{"compound": "BaCuRuAs2", "space_group": "I-4m2", "system": "+2% uniaxial deformation along [001]", "method": "PBE", "mean transverse strain [%]": -0.677}
{"compound": "Cs3IBr2", "space_group": "P-6m2", "method": "r2SCAN", "volume [Å³/atom]": 52.0}
{"compound": "YScInN3", "space_group": "P3m1", "method": "AM05", "mean electron mass [m_e]": 0.47}
{"compound": "ZrNbCN", "space_group": "R3m", "system": "+2% biaxial strain in the (0001) plane, other dimensions held", "method": "MS2", "density of states within about 0.2 eV of the Fermi level [states/eV per atom]": 0.342, "mean Fermi velocity [10⁵ m/s]": 6.586}